Computed values

When a surface Co atom (bonded to 9 Co, and to O and Cl of the adsorbate; 0.2 Å above the adsorbate-free surface's top heavy atom) beside intact adsorbed MoOCl4 on clean Co(0001) (coverage 1.19 per nm²) is calculated with PBEsol ΔSCF on r2SCAN+rVV10 geometries (remark: its lab check passed, but had no case like this; at best metastable, as a reacted form is lower; about the mean of a spin-split line), the EB(Co 2p3/2) − EB(substrate Co 2p3/2) is -0.18 eV.